When ordered Sn0.5Ge0.5 [Pmma] is calculated with HSE06, the electronic density of states near the Fermi level (within about 0.2 eV) is 0.038 states/eV per atom. We ran HSE12 on intermetallic Ca2Tl3Al [Cm] and found that its electronic density of states near the Fermi level (within about 0.2 eV) is 0.343 states/eV per atom.